DFT results

r2SCAN predicts that Ni5GeSe2 (I4/mmm) has a volume of 14.8 Å³ per atom. r2SCAN predicts that GdIn3 (Pm-3m) has a calculated band gap of 0.00 eV. r²SCAN+rVV10 predicts that Cs2SnSe3 (C2/m) has a shear modulus of 5 GPa and a Young's modulus of 14 GPa. r2SCAN predicts that Ga7Sn8RuF40 (P-1) (remark: the magnetic order is undecided) has a largest atomic moment of 0.64 μB, a magnetisation of 0.01 T and a lead of parallel spins over the best other order of 0.0 meV per magnetic atom. r2SCAN predicts that Bi3IrO7 (Cmcm) has an energy of formation of -1.14 eV per atom. r2SCAN gives the (221) surface of MnFeGa2 (P4/mmm) a surface energy of 1.49 J/m². r2SCAN predicts that a LaNi2In(001) slab (Pmma) (spin polarisation off) has a work function of 3.56 eV. derived from HSE06, and from the study of self-trapping (r²SCAN, with the carrier's self-interaction removed), with any spin-orbit correction gives Ca2HfO4 (Pbam) a calculated band gap, with any spin-orbit shift, less the depth of the self-trapped electron's level of 4.67 eV. r²SCANh gives Bi7Cd16ScSb8O48 (R3) a calculated band gap of 3.30 eV. r²SCAN+rVV10 predicts that Sr2CdAs2 (Cmc21) has an energy of formation of -1.15 eV per atom. r2SCAN predicts that Th2C (Fd-3m) has a volume of 25.0 Å³ per atom. rev-vdW-DF2 gives Nb5S2 (I4/mmm) a net moment of 0.00 μB per atom. r2SCAN predicts that the (021) facet of YSi2 (yttrium disilicide) (Cmcm) has a work function of 3.91 eV. Measurements on YSi2 (phase not stated) find a work function of 3.48 eV (thermionic emission). r²SCAN+rVV10 predicts that a CsK2(10-12) slab (P63/mmc) has a surface energy of 0.13 J/m². r2SCAN gives NaSr2Pd (C2/m) a shear modulus of 8 GPa and a Young's modulus of 20 GPa. r2SCAN gives GdYO2 (P63/mmc) a net moment of 0.00 μB per atom.